Calculated properties

BiNaKFr in P-3m1 / r2SCAN+rVV10 / distance to the next valence band: 0.00 eV